Computed values

gas-phase dissociative electron attachment e⁻ + ZnEt(vinyl) → ZnEt⁻ + C2H3
functional: r²SCAN-D4//ωB97X-D3(BJ)
remark: not checked against measurements
thermochemical threshold energy at 0 K: 2.48 eV

gas-phase dissociative ionization e⁻ + BH2(OiPr) → BH(OiPr) + H⁺ + 2 e⁻
functional: CCSD(T)//ωB97X-D3(BJ)
remark: not checked against measurements
thermochemical threshold energy at 0 K: 18.03 eV